We ran r²SCAN on RhNbO4 (space group No. 109) and found that its r2SCAN high-frequency relative permittivity is 8.63.